Simulation summary

| compound | space group | system | method | remark | maximum zone-center phonon frequency (no LO-TO splitting) [cm^-1] |
|---|---|---|---|---|---|
| Ba2SiS4 | Ama2 | - | r2SCAN+D3(BJ) | without LO-TO splitting | 526 |
| Cu3AsS4 | I-42m | - | DFT (PBEsol) | without LO-TO splitting | 329 |
| Na2AgP | Cmcm | - | DFT (PBEsol) | without LO-TO splitting | 322 |
| hexagonal HfB2 | - | - | PET-MAD-S 1.6 (machine-learned potential) | without LO-TO splitting | 760 |
| In5AsSb4 | Cm | - | PET-MAD-S 1.6+D3(BJ) (machine-learned potential) | without LO-TO splitting | 208 |
| In3Al2AsSb4 | R3m | -1.5% equibiaxial strain in (0001), other strain components zero | DFT (PBEsol) | without LO-TO splitting | 354 |
| Sb2Se2Te | R-3m | - | r2SCAN+D3(BJ) | without LO-TO splitting | 197 |
| Hf5BN4 | I4/m | at 6 GPa | DFT (PBEsol) | without LO-TO splitting | 698 |